Compound  Space group  Case  Method  Remark  Axial ⁹¹Zr hyperfine coupling b (A∥ = a + 2b) [MHz]
monoclinic zirconia  P21/c, no. 14  hydrogen interstitial complexed with a lanthanum atom occupying a zirconium lattice site, charge +1, spin 1/2, about C1 symmetry, nucleus: Zr with 7 O at 2.03 to 2.45 Å, 2.06 Å from the atom with the most spin  HSE06  a lower, rearranged state exists; the isotropic part lacks core polarization  0.86